First-principles data

[DFT (r2SCAN)] Al₄In₂N₃P₃ [P3m1, no. 156]: average DOS within approximately ±0.4 eV of the Fermi level = 0.041 states/eV per atom
[vdW-DF2] Zr8In4GaSn3 [I4/mmm], on the lattice of Zr8In4Al3Ga: average DOS within approximately ±0.4 eV of the Fermi level = 0.583 states/eV per atom
[r2SCAN-L] Mn₃O₈S [P2, no. 3] (remark: not the ground state): average DOS within approximately ±0.4 eV of the Fermi level = 0.182 states/eV per atom, electron spin polarization in an energy window around EF = 94.92 %, max. atomic spin moment ms = 3.675 μ_B
[BEEF-vdW] BaSrCa2Zn4Si4 [C2/m] (remark: doubtful): average DOS within approximately ±0.4 eV of the Fermi level = 0.252 states/eV per atom
[DFT (PBEsol)] AgMgSe₄Zn₂ [P1, no. 1]: average DOS within approximately ±0.4 eV of the Fermi level = 0.409 states/eV per atom, ΔE vs. I-42m order = -7.398 meV/atom
[DFT (PBEsol)] NiPtRuSi₃ [Pm, no. 6]: average DOS within approximately ±0.4 eV of the Fermi level = 0.300 states/eV per atom
[rVV10] C₂H₄Sb₄ [P2₁/c, no. 14], biaxially strained by -2% in the (010) plane: average DOS within approximately ±0.4 eV of the Fermi level = 0.168 states/eV per atom, strain energy Es = 2.504 meV/atom, mean in-plane stress (negative in compression) = -1.107 GPa
[HISS] Mo₃Se₆TaTe₂ [Cm, no. 8], uniaxial [100] strain of +2%, laterally clamped: average DOS within approximately ±0.4 eV of the Fermi level = 0.280 states/eV per atom
[DFT (PBEsol)] Co₄Zn [I4/m, no. 87], 120° spin-spiral state: average DOS within approximately ±0.4 eV of the Fermi level = 2.014 states/eV per atom
[vdW-DF-C09] Sr4TiCoO8 [Cmmm]: average DOS within approximately ±0.4 eV of the Fermi level = 0.327 states/eV per atom, electron spin polarization in an energy window around EF = -66.53 %, max. atomic spin moment ms = 0.707 μ_B
[DFT (r2SCAN)] MnPb4 [Fmmm] (remark: not the ground state): average DOS within approximately ±0.4 eV of the Fermi level = 0.580 states/eV per atom, max. atomic spin moment ms = 3.932 μ_B
[WC] CuS [P2₁/c, no. 14], keeping the AuS lattice: average DOS within approximately ±0.4 eV of the Fermi level = 0.550 states/eV per atom